| Compound | Space group | Functional | Remark | Highest zone-center phonon [cm⁻¹] |
|---|---|---|---|---|
| Hf3Si3N8 | No. 174 | r²SCAN | without LO-TO splitting | 980 |